Simulation summary

beta-gallium(III) oxide (C2/m, no. 12), Si_{Ga}-O_{i} complex, net charge -1, gallium site of coordination number 4, defect symmetry C1 | HSE06 at r2SCAN's lattice (remark: the structure may be metastable in r2SCAN) | mean distance from Si to 4 O neighbours (for the defect's Si): 1.717 Å | bond length O-Si (the shortest at the defect): 1.691 Å
ordered Hf0.5Zr0.5O2 (Pc, no. 7), Sc_{Hf}-Si_{Hf} complex, C1-symmetric defect in the -1 charge state, polar orthorhombic host with alternating hafnium and zirconium (001) planes | PBEsol at r2SCAN's lattice (remark: the structure may be metastable in r2SCAN) | mean distance from Si to 4 O neighbours (for the defect's Si): 1.698 Å
quartz-type germania, Si_{Ge}, charge state 0, C2 symmetry | RPBE at r2SCAN's lattice | mean distance from Si to 4 O neighbours (for the defect's Si): 1.643 Å